rhombohedral Al1 La1 O6 Sr1 Ti1 (space group R3, rhombohedral), neutral point defect V_O / r²SCAN+U / change of the net moment by a vacancy: 2 μB